Calculated properties

Calculations on a sheet of Nb5S8 (+3.2% biaxial strain in its plane) with WC yield a density of states within about 0.2 eV of the Fermi level of 0.463 states/eV per atom.

With DFT-r2SCAN, we obtain for Sn2ZrTiO6 (R3m) a hole mass (harmonic mean over directions) of 0.755 m_e and an energy relative to the Pmm2 structure of -20.17 meV/atom.

With DFT (LDA), we obtain for rhombohedral Fe3 Li3 O8 Pd1 (R-3m) a magnetic moment of 0.89 μB per atom.

With PW91, we obtain for monoclinic Mg3 Pb1 Se2 Te2 (Cm) (remark: doubtful: it includes the strain energy of another functional's geometry) a formation energy of -0.87 eV per atom.

With DFT-PBE, we obtain for TiNbC2 (P4/mmm) a lattice constant a of 3.122 Å, a lattice constant c of 4.408 Å, a density of 6.369 g/cm³ and a mean distance to the nearest neighbour of 2.204 Å.

Calculations on rhombohedral ordered Sc0.4Ga0.2Al0.4N (R3m) (fixed In2GaAl2N5 cell) with DFT (LDA) yield a hole mass (harmonic mean over directions) of 0.725 m_e.

Calculations on WMo2SnSe8 (P-6m2) with PBE+D3(BJ) yield a volume of 20.9 Å³ per atom.

Calculations on Tl4MnF7 (I-4m2) with PBE+U yield a formation energy of -2.21 eV per atom.